## YAuSSe in Cmm2, #35
r2SCAN meta-GGA results
hole mass (harmonic mean over directions): 0.644 m_e

## Hg3Ga3Te2SeI3 in P31m
TASK results
hole mass (harmonic mean over directions): 0.444 m_e

## ordered CaSn$_{0.5}$Ge$_{0.5}$Se$_{2}$ in P2/m, #10
r2SCAN meta-GGA results
hole mass (harmonic mean over directions): 0.331 m_e

## Zn$_{3}$S$_{2}$Te in R3m, #160
r2SCAN meta-GGA results
hole mass (harmonic mean over directions): 0.311 m_e

## SrSnSe$_{2}$ in Cm, #8
MN15-L results
hole mass (harmonic mean over directions): 0.154 m_e

## Ba$_{2}$La$_{2}$O$_{2}$SeS$_{2}$ in C2/m, #12
r2SCAN+D3(BJ)-ATM results
remark: doubtful
hole mass (harmonic mean over directions): 1.013 m_e

## Na$_{2}$HfBr$_{2}$I$_{4}$ in C2/m, #12
AM05 results
remark: doubtful
hole mass (harmonic mean over directions): 1.935 m_e

## TlIn4I5 in Immm
HSE06 hybrid DFT results
remark: doubtful
hole mass (harmonic mean over directions): 0.312 m_e

## SrGa$_{2}$O$_{4}$ in C2, #5
r2SCAN+D3(BJ) results
hole mass (harmonic mean over directions): 1.313 m_e

## K$_{2}$GaF$_{5}$ in P4/mmm, #123
SG4 results
remark: doubtful
hole mass (harmonic mean over directions): 4.201 m_e

## Ca$_{2}$BaTe$_{3}$ in P$\bar{3}$m1, #164
TASK results
hole mass (harmonic mean over directions): 0.446 m_e

## Ba4P2S in Cmce
r2SCAN meta-GGA results
hole mass (harmonic mean over directions): 0.630 m_e
highest zone-centre vibration of the computed cell: 291.5 cm⁻¹